Calculated properties

- AgZrHfMg(110) (#99), 8.9 Å thick film: HSE06 (remark: doubtful: it includes the strain energy of another functional's geometry) surface energy 1.64 J/m2